First-principles data

monoclinic SnGe3O8 (space group C2/m), uniaxial [100] strain of -1% by r2SCAN => volume 10.0 Å³ per atom
orthorhombic BaRu2Ge2 (space group Fddd), at 4.5 GPa by BEEF-vdW => volume 21.2 Å³ per atom
orthorhombic InAl3As4 (space group Cmmm) by PBEsol => volume 19.3 Å³ per atom
tetragonal SiGe7 (space group P-4m2), at 1.5 GPa by r2SCAN => volume 22.0 Å³ per atom
monoclinic PdNb2S6 (space group C2/m), biaxial ε∥ = +2.4%, (010) plane by r2SCAN+D3(BJ) => volume 20.1 Å³ per atom
Mg2Sc2S3Te2 (space group P-3m1) by LDA => volume 24.7 Å³ per atom
tetragonal Cs2K2Mg4Sb3As (space group I4mm) by HISS => volume 33.5 Å³ per atom
monoclinic Ag2MgSiSeTe3 (space group Cm) by r2SCAN => volume 29.6 Å³ per atom